DFT results

SevenNet-l3i5 (machine-learned potential) gives ZrSiO4 (space group F-43m) a softest optical mode frequency at q = 0 (negative if unstable) of 52.36 1/cm.
MACE-MPA-0 (machine-learned potential) predicts that rhombohedral MnCo4 (space group #166) has a softest optical mode frequency at q = 0 (negative if unstable) of 79.93 1/cm.
PET-MAD-S 1.6 (machine-learned potential) gives orthorhombic Pb2SiC (space group #25) a softest optical mode frequency at q = 0 (negative if unstable) of 39.18 1/cm.
SevenNet-l3i5 (machine-learned potential) predicts that L12 Nb3Si has a softest optical mode frequency at q = 0 (negative if unstable) of 128.0 1/cm.
PBE gives hexagonal SiO2 (space group #182) (at p = 8 GPa) (remark: doubtful) a softest optical mode frequency at q = 0 (negative if unstable) of -83.63 1/cm.
rigid-ion Morse (force field) predicts that trigonal MgZn3O4 (space group #156) (+2.4% biaxial strain in (11-20), no Poisson relaxation) has a softest optical mode frequency at q = 0 (negative if unstable) of 77.08 1/cm.
optB88-vdW predicts that rhombohedral WSTe (space group #160) (biaxially strained by +1% in the (0001) plane) has a softest optical mode frequency at q = 0 (negative if unstable) of 147.3 1/cm.
MACE-MPA-0 (machine-learned potential) gives tetragonal PbGa4 (space group #125) a softest optical mode frequency at q = 0 (negative if unstable) of 25.24 1/cm.
PET-OMat-S (machine-learned potential) predicts that rhombohedral Zr3Ge3N8 (space group #146) has a softest optical mode frequency at q = 0 (negative if unstable) of 91.04 1/cm.
r2SCAN gives EuGe2-type BaSi2 (biaxially strained by -3% in the (0001) plane) a softest optical mode frequency at q = 0 (negative if unstable) of 139.4 1/cm.
PBE predicts that tetragonal GeSn5N8 (space group #82) has a softest optical mode frequency at q = 0 (negative if unstable) of 80.12 1/cm.
MACE-MPA-0 (machine-learned potential) predicts that La2LuAlO6 (space group P4/mmm) has a softest optical mode frequency at q = 0 (negative if unstable) of -204.5 1/cm.